Calculated properties

| formula | symmetry | case | theory | mean atomic volume [Å³/atom] |
|---|---|---|---|---|
| Hf₂Ti₂O | No. 123 | +1% uniaxial strain along [110] | HSE | 16.2 |
| RbKSe5 | Cm | - | PET-OMat-S (machine-learned potential) | 31.6 |